Calculated properties

With HSE03, we obtain for Sc9AlIn2N12 (#12) (remark: doubtful: it includes the strain energy of another functional's geometry) a Sc3InN4–Sc3AlN4 mixing energy (R-3m endmembers as reference) of 11.65 meV atom⁻¹.